Within r2SCAN on r2SCAN+rVV10 geometries, a surface Ir atom (bonded to 9 Ir, and to Cl of the adsorbate; 1.2 Å below the adsorbate-free surface's top heavy atom; one of 2 alike) beside reacted SiH2Cl2 (split into ClHSi (on Ir and O), OH (with O from the slab, with no bond to the surface) and Cl (on Ir)) on Ir(111), with a quarter layer of O in fcc hollows (2×2) (coverage 0.98 per nm²) (remark: other products may be lower) is found to have a Bader charge of Ir (ground state) of 0.08 e, a Bader charge of Ir (with the core hole, counting its charge) of -0.08 e and a range of the initial-state Ir 4f7/2 shifts over the like atoms (highest less lowest) of 0.08 eV.
an extra Ir atom in amorphous WSi2 (relaxed from the largest voids, mean over sites) was studied in r2SCAN (remark: a learned potential made the glass), where its Bader charge of Ir (at rest) equals -1.86 e, its Bader volume of Ir (at rest) equals 21.0 Å³, its magnetic moment of Ir (at rest) equals 0.0 μB and its distance from Ir to its nearest atom (at rest) equals 2.35 Å.